Calculated properties

Task: estimate the r2SCAN with HSE06 band edges result for a Ti(i) center in cubic BP (remark: a lower state may be missing).
Answer: zero phonon line (electron capture at charge +2) 1.54 eV, relaxation energy (electron capture at charge +2) 0.08 eV, mean phonon energy (electron capture at charge +2) 65 meV, lower bound on the Huang Rhys factor (electron capture at charge +2) 1.2, classical barrier to nonradiative capture (electron capture at charge +2) 6.90 eV and emission width at 300 K (electron capture at charge +2) 0.18 eV

Q: What does HSE06 hybrid DFT give for Co on Zr's site in monoclinic ZrO2 (P21/c) (remark: this method missed its lab check on levels)?
A: The zero phonon line (electron capture at charge -1) is 3.19 eV, the relaxation energy (electron capture at charge -1) is 0.98 eV, the mean phonon energy (electron capture at charge -1) is 74 meV, the lower bound on the Huang Rhys factor (electron capture at charge -1) is 13.3, the classical barrier to nonradiative capture (electron capture at charge -1) is 1.24 eV and the emission peak if radiative (electron capture at charge -1) is 2.21 eV.